Calculated properties

With LAK on r2SCAN geometries, we obtain for a Ga atom (bonded to 5 O; to 4 O without the defect; 2.81 Å from the defect) at an O vacancy holding two H (charge +2; as one H on metal and a hydroxyl; the missing O was bonded to 1 Ga and 2 Zn; nearest metals Ga at 1.8 Å, Zn at 2.5 Å, Zn at 2.8 Å, In at 3.1 Å and Ga at 3.7 Å) in InGaZnO4 in a low-density amorphous state at 4.75 g/cm³ (remark: such values missed their lab check; a learned potential made the glass; the sign means little, as η is near 1) a ⁷¹Ga quadrupolar coupling constant C_Q of -23.2 MHz.